Calculated properties

- rhombohedral InPbTe₂ (space group R3̄m), (112̄0) surface plane, thickness t = 9.0 Å: DFT-PBE surface energy 0.18 J/m2